{"compound": "Cs2ThBr8", "space_group": "C2/m", "method": "r²SCAN+SOC", "valence spin splitting [meV]": 0.00, "valence spin splitting coefficient α [eV Å]": 0.00, "conduction spin splitting [meV]": 0.00, "conduction spin splitting coefficient α [eV Å]": 0.00}
{"compound": "As1 Ba4 Cl5", "space_group": "Immm", "method": "r²SCAN+SOC", "valence spin splitting [meV]": 0.00, "valence spin splitting coefficient α [eV Å]": 0.00, "conduction spin splitting [meV]": 0.00, "conduction spin splitting coefficient α [eV Å]": 0.00}
{"compound": "Mg1 O3 Po1", "space_group": "Pnma", "method": "r²SCAN+SOC", "valence spin splitting [meV]": 0.00, "valence spin splitting coefficient α [eV Å]": 0.00, "conduction spin splitting [meV]": 0.00, "conduction spin splitting coefficient α [eV Å]": 0.00}
{"compound": "Fr2LuAgBr6", "space_group": "Fm-3m", "method": "r²SCAN+SOC", "valence spin splitting [meV]": 0.00, "valence spin splitting coefficient α [eV Å]": 0.00, "conduction spin splitting [meV]": 0.00, "conduction spin splitting coefficient α [eV Å]": 0.00}
{"compound": "alpha-lithium amidoborane", "method": "r²SCAN+SOC", "valence spin splitting [meV]": 0.00, "valence spin splitting coefficient α [eV Å]": 0.00, "conduction spin splitting [meV]": 0.00, "conduction spin splitting coefficient α [eV Å]": 0.00}
{"compound": "Ga2 O7 Si2", "space_group": "P21/c", "method": "r²SCAN+SOC", "valence spin splitting [meV]": 0.00, "valence spin splitting coefficient α [eV Å]": 0.00, "conduction spin splitting [meV]": 0.00, "conduction spin splitting coefficient α [eV Å]": 0.00}
{"compound": "K2 O8 Rb1 V2 Y1", "space_group": "P-3m1", "method": "r²SCAN+SOC", "valence spin splitting [meV]": 0.00, "valence spin splitting coefficient α [eV Å]": 0.00, "conduction spin splitting [meV]": 0.00, "conduction spin splitting coefficient α [eV Å]": 0.00}
{"compound": "Ba1 Br6 Ca1 Na2", "space_group": "R3", "method": "r²SCAN+SOC", "valence spin splitting [meV]": 0.00, "conduction spin splitting [meV]": 0.00}
{"compound": "As1 Mg4 P2 Rb1", "space_group": "P4/mmm", "method": "r²SCAN+SOC", "valence spin splitting [meV]": 0.00, "valence spin splitting coefficient α [eV Å]": 0.00, "conduction spin splitting [meV]": 0.00, "conduction spin splitting coefficient α [eV Å]": 0.00}
{"compound": "potassium aluminum molybdate", "space_group": "P-3m1", "method": "r²SCAN+SOC", "valence spin splitting [meV]": 0.00, "valence spin splitting coefficient α [eV Å]": 0.00, "conduction spin splitting [meV]": 0.00, "conduction spin splitting coefficient α [eV Å]": 0.00}
{"compound": "Cd2ScPaO6", "space_group": "R3", "method": "r²SCAN+SOC", "valence spin splitting [meV]": 130, "conduction spin splitting [meV]": 0.00}
{"compound": "KBi3O4Cl2", "space_group": "Amm2", "method": "r²SCAN+SOC", "valence spin splitting [meV]": 23, "conduction spin splitting [meV]": 280, "conduction spin splitting coefficient α [eV Å]": 1.5}